With r²SCAN+rVV10, we obtain for Ba5 P4 [Pnma] a Ba 5p electron count per atom (filled states) of 6.0, an occupied Ba 5p band centre relative to the VBM of -13.23 eV, a P 3p electron count per atom (filled states) of 4.7 and an occupied P 3p band centre relative to the VBM of -1.39 eV.
With r²SCAN+U, we obtain for Ba2 O9 Ti5 [Pmm2] a max. atomic-sphere spin moment ms of 0.68 Bohr magnetons and a min E(other magnetic orders) − min E(altermagnetic orders) of -56 meV per magnetic atom.